Computed values

Formula & Symmetry & Method & Result \\
\hline
Mn1 P2 Pd7 & I4/mmm, No. 139 & r²SCAN & resistivity times mean free path along worst axis 16.0 ×10⁻¹⁶ Ω m²; spin polarisation of current 12 % \\
Bi1 La2 Se1 & R$\bar{3}$m, No. 166 & r2SCAN+rVV10 & resistivity times mean free path along worst axis 25.1 ×10⁻¹⁶ Ω m² \\
Pr5 Si3 & I4/mcm, No. 140 & r²SCAN & resistivity times mean free path along worst axis 48.7 ×10⁻¹⁶ Ω m²; spin polarisation of current 29 % \\
Ge1 Ni14 Rh1 & Amm2, No. 38 & r²SCAN & resistivity times mean free path along worst axis 12.3 ×10⁻¹⁶ Ω m²; spin polarisation of current 42 % \\
Ag4 Cu1 In1 & P4/mmm, No. 123 & r²SCAN & resistivity times mean free path along worst axis 10.9 ×10⁻¹⁶ Ω m² \\
Ba1 Ga2 In6 & P4/mmm, No. 123 & r²SCAN & resistivity times mean free path along worst axis 21.7 ×10⁻¹⁶ Ω m² \\
Bi1 Se3 Sn1 & P2$_1$/m, No. 11 & r2SCAN+rVV10 & resistivity times mean free path along worst axis 125 ×10⁻¹⁶ Ω m² \\
Mg1 Ru2 Sc3 & P4/mmm, No. 123 & r²SCAN & resistivity times mean free path along worst axis 12.8 ×10⁻¹⁶ Ω m² \\
Ba2 Cu3 P4 & Ibam, No. 72 & r²SCAN & resistivity times mean free path along worst axis 39.5 ×10⁻¹⁶ Ω m² \\
Pt3 Zn1 Zr2 & P4mm, No. 99 & r²SCAN & resistivity times mean free path along worst axis 24.9 ×10⁻¹⁶ Ω m² \\
C1 Fe1 Hf1 & P$\bar{6}$2m, No. 189 & r²SCAN & resistivity times mean free path along worst axis 57.3 ×10⁻¹⁶ Ω m²; spin polarisation of current 12 % \\
Ga1 Pu1 & Immm, No. 71 & r²SCAN & resistivity times mean free path along worst axis 32.5 ×10⁻¹⁶ Ω m²; spin polarisation of current -60 % \\
Al2 C3 N3 Ti8 & P$\bar{3}$m1, No. 164 & r²SCAN & resistivity times mean free path along worst axis 39.6 ×10⁻¹⁶ Ω m² \\
Hf2ZrPd9 & P4/mmm & r²SCAN & resistivity times mean free path along worst axis 60.0 ×10⁻¹⁶ Ω m² \\
TaNb5Ru6 & Cmmm & r²SCAN & resistivity times mean free path along worst axis 9.16 ×10⁻¹⁶ Ω m² \\
Pd1 Te1 Tl1 & C2/m, No. 12 & r2SCAN+rVV10 & resistivity times mean free path along worst axis 81.5 ×10⁻¹⁶ Ω m² \\
Co1 Nb1 Ni1 Rh1 & Pmmm, No. 47 & r²SCAN & resistivity times mean free path along worst axis 22.9 ×10⁻¹⁶ Ω m²; spin polarisation of current -34 % \\
Ag1 S2 Y4 & Cmcm, No. 63 & r²SCAN & resistivity times mean free path along worst axis 50.3 ×10⁻¹⁶ Ω m² \\
Cu3 Ni4 Rh2 & C2/m, No. 12 & r²SCAN & resistivity times mean free path along worst axis 11.2 ×10⁻¹⁶ Ω m²; spin polarisation of current 55 % \\
As1 Co1 Ga1 O1 & P4/nmm, No. 129 & r²SCAN & resistivity times mean free path along worst axis 76.7 ×10⁻¹⁶ Ω m² \\
Au4 Ba3 Ga4 & Immm, No. 71 & r²SCAN & resistivity times mean free path along worst axis 39.8 ×10⁻¹⁶ Ω m² \\
Ge1 Ir2 Mg1 & P4/mmm, No. 123 & r²SCAN & resistivity times mean free path along worst axis 25.6 ×10⁻¹⁶ Ω m² \\
Ca3 Mg1 P1 & P2$_1$/m, No. 11 & r2SCAN+rVV10 & resistivity times mean free path along worst axis 218 ×10⁻¹⁶ Ω m²; spin polarisation of current -32 % \\
Cu2 Ni1 P1 Se4 & P1, No. 1 & r²SCAN & resistivity times mean free path along worst axis 438 ×10⁻¹⁶ Ω m² \\